- BaLaAu10 (Pmmm): DFT-r2SCAN mean interband ε″ (800–2500 nm) 27
- Sc₂C (R-3m): DFT-r2SCAN mean interband ε″ (800–2500 nm) 15
- NdAuSb₂ (P4/nmm): r²SCAN+rVV10 mean interband ε″ (800–2500 nm) 21
- La₂Rh₅B₄ (Fmmm): DFT-r2SCAN mean interband ε″ (800–2500 nm) 30
- Ba₃La₃MgSe₈ (R-3m): r²SCAN+rVV10 mean interband ε″ (800–2500 nm) 0.29
- TiVNi₆ (P-6m2): DFT-r2SCAN mean interband ε″ (800–2500 nm) 47
- Sc2Zn3Al3 (Pmmm): DFT-r2SCAN mean interband ε″ (800–2500 nm) 28
- YRu₂Si₂ (I4/mmm): DFT-r2SCAN mean interband ε″ (800–2500 nm) 22
- SrMg₂Sn (P4/nmm): DFT-r2SCAN mean interband ε″ (800–2500 nm) 13
- Ba6Pd2HBr3 (C2/m): r²SCAN+rVV10 mean interband ε″ (800–2500 nm) 10
- Ba₂Mg₃AlSn₄ (P-4m2): DFT-r2SCAN mean interband ε″ (800–2500 nm) 12
- La₃ZrPd₁₂ (P4/mmm): DFT-r2SCAN mean interband ε″ (800–2500 nm) 5.3
- TaV4W3 (Pmmm): DFT-r2SCAN mean interband ε″ (800–2500 nm) 25
- ScMgZrAl (F-43m): DFT-r2SCAN mean interband ε″ (800–2500 nm) 34
- Hf₄MnIr₃ (I4/mmm): DFT-r2SCAN mean interband ε″ (800–2500 nm) 34
- Ti₂SiSb₃ (P-4m2): DFT-r2SCAN mean interband ε″ (800–2500 nm) 18